Computed values

La5Ge3 (P63/mcm), (10-10) surface, ending in LaGe over La / DFT-r2SCAN / work function 2.54 eV
Ba4GaO(010) (P2_1/m), top layer Ba, then Ba2GaO / DFT-r2SCAN / work function 2.05 eV
Sc2NiCuGa4(001) (Amm2), top layer Ni, then 2 Ga / DFT-r2SCAN / work function 4.43 eV
AgCuHgGeTe4(101) (I-4), top layer half a plane of Te, then Hg / r2SCAN+rVV10 / work function 4.87 eV
Ba3Fe2PtO9(001) (C2/m), top layer Fe2PtO6, then Ba3O3 / DFT-r2SCAN / work function 6.15 eV
Zr5Ge4(100) (P4_12_12), top layer Ge, then half a plane of Zr and Ge / DFT-r2SCAN / work function 3.96 eV
Sr2Zn4Ga3Sn(100) (P-4m2), top layer SrZn2GaSn, then SrZn2Ga2 / DFT-r2SCAN / work function 3.81 eV
Ba6Ga5O(10-14) (R-3c), top layer Ba, then Ba and 2 Ga / DFT-r2SCAN / work function 2.54 eV